DFT results

Crystal  Symmetry  System  Theory  Remark  Result
zinc blende GeSi  -  Hf_{Ge}, ordered cell, q = 0, Hf relaxed off-site  HSE06  from a small supercell, whose images affect the defect strongly  d(Hf–Si) for the 3 closest Si neighboring Hf or its starting site 2.52 Å; Hf–Si stretching force constant for the 3 nearest Si atoms among the neighbors of Hf and of its initial site 10.6 eV/Å²; d(Hf–Si) for the 4th closest Si atom among the neighbours of Hf and of its initial site 2.81 Å; stretching constant k(Hf–Si) for the 4th nearest Si among atoms neighboring Hf or its starting site 4.2 eV/Å²
4H-SiC  P63mc  Hf on C's site, 4H polytype, hexagonal (h) C site, neutral, Hf relaxed off the site, like an interstitial beside a vacancy  HSE06  from a small supercell, whose images affect the defect strongly  d(Hf–Si) for the 3 closest Si neighboring Hf or its starting site 2.31 Å; Hf–Si stretching force constant for the 3 nearest Si atoms among the neighbors of Hf and of its initial site 18.9 eV/Å²; d(Hf–C) for the 3 closest C neighboring Hf or its starting site 2.32 Å; Hf–C stretching force constant for the 3 nearest C atoms among the neighbors of Hf and of its initial site 6.4 eV/Å²; d(Hf–Si) for the 4th closest Si atom among the neighbours of Hf and of its initial site 2.79 Å; stretching constant k(Hf–Si) for the 4th nearest Si among atoms neighboring Hf or its starting site 3.8 eV/Å²